First-principles data

1. monoclinic In4BAs2Sb3 (Cm), neutral missing Sb atom (next to 4 In), 30-atom cell, chemical potentials of the pure elements: PET-OMAD-S (machine-learned potential) formation energy 1.1 eV
2. orthorhombic gallium aluminum arsenide (GaAl3As4) (Amm2), neutral missing As atom (next to 4 Al), 32-atom cell, chemical potentials of the pure elements: PBEsol formation energy 3.9 eV
3. tetragonal Ti2Pt2SiGe (P-4m2), neutral missing Pt atom (next to 4 Ge and 4 Ti), 24-atom cell, chemical potentials of the pure elements: SevenNet-0 (machine-learned potential) formation energy 2.4 eV
4. rhombohedral AgSnSe2 (silver tin diselenide) (R-3m), neutral interstitial B, 28-atom cell, chemical potentials of the pure elements: WC (remark: doubtful: it includes the strain energy of another functional's geometry) formation energy 1.8 eV
5. trigonal lanthanum yttrium oxide (LaY3O6) (P3m1), neutral O interstitial, 30-atom cell, chemical potentials of the pure elements: r2SCAN formation energy 0.6 eV
6. WGeSi (I4mm), neutral Si vacancy, 27-atom cell, from the pure elements: LDA (remark: doubtful: it includes the strain energy of another functional's geometry) formation energy 2.2 eV
7. rhombohedral ZnGePAs (R3m), neutral missing Zn atom, 28-atom cell, chemical potentials of the pure elements: PBEsol formation energy 2.5 eV
8. monoclinic Sn2Ge7Si (Cm), neutral missing Ge atom (site 6 of 7), 30-atom cell, chemical potentials of the pure elements: PET-OMat-S (machine-learned potential) formation energy 2.4 eV